Calculated properties

DFT (PBEsol) gives CrCo3 in I4/mmm (+0.5% biaxial strain parallel to (001)) (remark: doubtful) a net magnetic moment of 0.38 μB per atom.
PBEsol+SOC gives MnFePtNi in Imm2 a net magnetic moment of 0.00 μB per atom.
PBEsol+SOC gives RbMnSe2 in I-4m2 a net magnetic moment of 1.00 μB per atom.
rev-vdW-DF2+SOC predicts that Pt2Ni3 in I4/mmm has a net magnetic moment of 0.44 μB per atom.
HSE06 hybrid DFT predicts that NbCo2Pt in Fm-3m has a net magnetic moment of 0.94 μB per atom.
PBEsol+SOC predicts that Pu2Pt2In in P4/mbm (remark: not the ground state) has a net magnetic moment of 1.83 μB per atom.
PBEsol+SOC predicts that GdAgOSe in P4/nmm (using the LaAgOSe cell parameters) has a net magnetic moment of 1.74 μB per atom.
v2-sregTM gives Y2CoCuO6 in R-3 a net magnetic moment of 0.04 μB per atom.
r2SCAN meta-GGA predicts that Y2MnNi4As3 in P-4m2 has a net magnetic moment of 0.39 μB per atom.
N12-SX gives SrMnIn3 in Pm-3m a net magnetic moment of 0.00 μB per atom.
DFT-LDA predicts that ErLi2Au3 in P4/mmm (using the LaLi2Au3 cell parameters) has a net magnetic moment of 0.39 μB per atom.
r2SCAN meta-GGA predicts that Hf4MnFe3 in P4/mmm has a net magnetic moment of 0.05 μB per atom.